Simulation summary

* reaction of the H2PO4⁻ anion with Si(OSiH3)(OH)2–OSiH3 (model compound for SiO2) that cleaves the Si–O linkage in water, 3 additional explicit H₂O, etchant at 1 mol L⁻¹, associative reaction path: B3LYP-D4/C-PCM (remark: this method missed its lab check) Gibbs energy rise at 25 °C (between the two points that set ωB97M-V's barrier) 59.8 kJ/mol
* HCl-induced splitting of Ge(OH)F2-OGe(OH)3 (GeO2 model cluster) at its Ge–O bond under aqueous conditions, microsolvated by 3 additional H2O, c(preassociated etchant) = 1 mol/L, associative path: B3LYP-D4/C-PCM (remark: this method missed its lab check) Gibbs energy rise at 25 °C (between the two points that set ωB97M-V's barrier) 33.8 kJ/mol
* H3PO4-induced splitting of Ga(OH)F(H2O)-OGa(OH)2(H2O) (Ga2O3 model cluster) at its Ga–O bond under aqueous conditions, microsolvated by 3 extra waters, 1 mol/L etchant, metal binds the entering ligand first: B3LYP-D4/C-PCM (remark: this method missed its lab check; the metal has fewer neighbors than in many solids, so may react far more easily than its film; the metal may hold too few waters; ωB97M-V's barriers on metals are below measured ones; forms with a further bridge, which can be much lower, were left out) Gibbs energy rise at 25 °C (between the two points that set ωB97M-V's barrier) 48.2 kJ/mol
* the aqueous cleavage of the Ta-O bond of TaO(OH)2-OTaO(OH)2 (a cluster model of Ta2O5) by acid hydrolysis with H3O⁺, 6 further explicit waters, etchant at 1 mol/L, hydrolysis: B3LYP-D4/C-PCM (remark: this method missed its lab check; the metal has fewer neighbors than in many solids, so may react far more easily than its film; the metal may hold too few waters; ωB97M-V's barriers on metals are below measured ones; forms with a further bridge, which can be much lower, were left out) Gibbs energy rise at 25 °C (between the two points that set ωB97M-V's barrier) 85.1 kJ/mol
* aqueous cleavage of the Si-O bond of Si(OH)-O at a bridgehead of the cage Si(OSiH2O)3SiH (a cluster model of SiO2) by HF, 3 additional explicit H₂O, etchant at 1 mol L⁻¹, associative reaction path: B3LYP-D4/C-PCM (remark: this method missed its lab check) Gibbs energy rise at 25 °C (between the two points that set ωB97M-V's barrier) 62.2 kJ/mol
* ethylenediamine-assisted reaction Si(OSiH3)2F-OSiH3 + H2O (aq, Si-O cleavage, SiO2 cluster model), 3 additional explicit H₂O, etchant at 1 mol L⁻¹, associative reaction path: B3LYP-D4/C-PCM (remark: this method missed its lab check) Gibbs energy rise at 25 °C (between the two points that set ωB97M-V's barrier) 32.2 kJ/mol
* cleavage of the Si–Si bond in the Si cluster model SiF3-Si(SiH3)3 by aqueous OH⁻, 3 additional explicit H₂O, etchant at 1 mol L⁻¹, associative reaction path: B3LYP-D4/C-PCM (remark: this method missed its lab check) Gibbs energy rise at 25 °C (between the two points that set ωB97M-V's barrier) 45.2 kJ/mol
* the aqueous cleavage of the In-N bond of In(OH)2(H2O)-NH2 (a cluster model of InN) by H3PO4, 3 further explicit waters, etchant at 1 mol/L, a path on which the metal first binds the new group: B3LYP-D4/C-PCM (remark: this method missed its lab check; the metal has fewer neighbors than in many solids, so may react far more easily than its film; the metal may hold too few waters; ωB97M-V's barriers on metals are below measured ones) Gibbs energy rise at 25 °C (between the two points that set ωB97M-V's barrier) 63.1 kJ/mol
* hydrolytic cleavage of Si–H by liquid water in the Si(SiH3)(SnH3)(OH)–H cluster representing SiGeSn, pure water, 3 explicit water molecules added, direct reaction, no adduct formed: B3LYP-D4/C-PCM (remark: this method missed its lab check) Gibbs energy rise at 25 °C (between the two points that set ωB97M-V's barrier) 118.8 kJ/mol
* Si–O bond-breaking reaction in the etching of SiGe oxide by aqueous HF with H3O⁺, modeled by the Si(OH)3-OGe(OH)3 cluster, microsolvated by 3 additional H2O, c(preassociated etchant) = 1 mol/L, associative path: B3LYP-D4/C-PCM (remark: this method missed its lab check) Gibbs energy rise at 25 °C (between the two points that set ωB97M-V's barrier) 47.7 kJ/mol
* breaking of the Si-N bond by HF2⁻(aq) in SiN_x modeled as the cluster SiH(OH)2-NHSiH3, 3 additional explicit H₂O, etchant at 1 mol L⁻¹, associative reaction path: B3LYP-D4/C-PCM (remark: this method missed its lab check; ωB97M-V's Si-N barriers are far below those from measured etch rates) Gibbs energy rise at 25 °C (between the two points that set ωB97M-V's barrier) 63.2 kJ/mol
* aqueous cleavage of the Si-O bond of Si(CH2Cl)(OH)2-OSiH3 (a cluster model of a low-k film or a silane's monolayer) by H3PO4, 3 additional explicit H₂O, etchant at 1 mol L⁻¹, associative reaction path: B3LYP-D4/C-PCM (remark: this method missed its lab check) Gibbs energy rise at 25 °C (between the two points that set ωB97M-V's barrier) 74.7 kJ/mol
* HF-induced splitting of GaCl2(H2O)-AsH2 (GaAs model cluster) at its Ga–As bond under aqueous conditions, microsolvated by 3 extra waters, 1 mol/L etchant, metal binds the entering ligand first: B3LYP-D4/C-PCM (remark: this method missed its lab check; the metal has fewer neighbors than in many solids, so may react far more easily than its film; the metal may hold too few waters; ωB97M-V's barriers on metals are below measured ones) Gibbs energy rise at 25 °C (between the two points that set ωB97M-V's barrier) 36.2 kJ/mol
* Si–O bond cleavage in Si(OH)3-OSi(OH)3 (a cluster model of SiO2) by HF together with H3O⁺ in aqueous solution, microsolvated by 3 additional H2O, c(preassociated etchant) = 1 mol/L, associative path: B3LYP-D4/C-PCM (remark: this method missed its lab check) Gibbs energy rise at 25 °C (between the two points that set ωB97M-V's barrier) 48.6 kJ/mol
* F⁻-mediated Si–Si scission of SiH(GeH3)(SiH3)-SiH3 (a cluster representing SiGe) in aqueous medium, 3 additional explicit H₂O, etchant at 1 mol L⁻¹, associative reaction path: B3LYP-D4/C-PCM (remark: this method missed its lab check) Gibbs energy rise at 25 °C (between the two points that set ωB97M-V's barrier) 133.1 kJ/mol
* silicon–carbon bond cleavage by the F⁻ ion in water for SiC or SiCO modeled as the cluster Si(OH)3-CH2SiH3, 6 additional explicit H₂O, etchant at 1 mol L⁻¹, associative reaction path: B3LYP-D4/C-PCM (remark: this method missed its lab check) Gibbs energy rise at 25 °C (between the two points that set ωB97M-V's barrier) 162.0 kJ/mol
* aqueous In–As oxidation reaction between Br2 and the InCl2(H2O)–AsH2 molecular cluster model of InAs, single-step oxidation in 1 M etchant, 3 extra water molecules treated explicitly: B3LYP-D4/C-PCM (remark: this method missed its lab check; rough, as its top isn't a saddle; the metal has fewer neighbors than in many solids, so may react far more easily than its film; the metal may hold too few waters; ωB97M-V's barriers on metals are below measured ones) Gibbs energy rise at 25 °C (between the two points that set ωB97M-V's barrier) 10.6 kJ/mol
* solution-phase oxidation by HO2⁻ of the Si–Si linkage in Si(SiH3)(OH)F–SiH3 (a cluster mimicking silicon, with water as solvent), explicit solvation by 3 extra waters, 1 molar etchant, oxidation in more than one elementary step: B3LYP-D4/C-PCM (remark: this method missed its lab check) Gibbs energy rise at 25 °C (between the two points that set ωB97M-V's barrier) 45.1 kJ/mol
* the aqueous cleavage of the Al-F bond of AlF2(H2O)3-F by F⁻, 3 further explicit waters, etchant at 1 mol/L, a path on which the metal first binds the new group: B3LYP-D4/C-PCM (remark: this method missed its lab check; ωB97M-V's barriers on metals are below measured ones) Gibbs energy rise at 25 °C (between the two points that set ωB97M-V's barrier) 47.5 kJ/mol
* the aqueous cleavage of the P-O bond of PO(OH)2-OPO(OH)2 (a cluster model of phosphosilicate glass) by HF2⁻, 3 further explicit waters, etchant at 1 mol/L, associative path: B3LYP-D4/C-PCM (remark: this method missed its lab check) Gibbs energy rise at 25 °C (between the two points that set ωB97M-V's barrier) 108.8 kJ/mol
* aqueous cleavage of the Si-Si bond of Si(OSiH3)3-SiH3 (a cluster model of silicon under its native oxide) by F⁻, 3 additional explicit H₂O, etchant at 1 mol L⁻¹, associative reaction path: B3LYP-D4/C-PCM (remark: this method missed its lab check) Gibbs energy rise at 25 °C (between the two points that set ωB97M-V's barrier) 79.4 kJ/mol
* wet-etch step in which aqueous OH⁻ breaks the Ge-H bond of SiGe (modeled as the cluster GeH(SiH3)(OH)-H), 3 additional explicit H₂O, etchant at 1 mol L⁻¹, associative reaction path: B3LYP-D4/C-PCM (remark: this method missed its lab check; rough, as its top isn't a saddle; ωB97M-V's barriers for Ge and SiGe are far above those from measured etch rates) Gibbs energy rise at 25 °C (between the two points that set ωB97M-V's barrier) 116.9 kJ/mol
* the aqueous cleavage of the Si-Si bond of Si(SiH3)F2-SiH3 (a cluster model of silicon) by OH⁻, 3 further explicit waters, etchant at 1 mol/L, associative path: B3LYP-D4/C-PCM (remark: this method missed its lab check) Gibbs energy rise at 25 °C (between the two points that set ωB97M-V's barrier) 53.2 kJ/mol
* the aqueous cleavage of the Ge-H bond of Ge(SiH3)F2-H (a cluster model of SiGe) by OH⁻, 3 further explicit waters, etchant at 1 mol/L, associative path: B3LYP-D4/C-PCM (remark: this method missed its lab check; rough, as its top isn't a saddle; ωB97M-V's barriers for Ge and SiGe are far above those from measured etch rates) Gibbs energy rise at 25 °C (between the two points that set ωB97M-V's barrier) 138.0 kJ/mol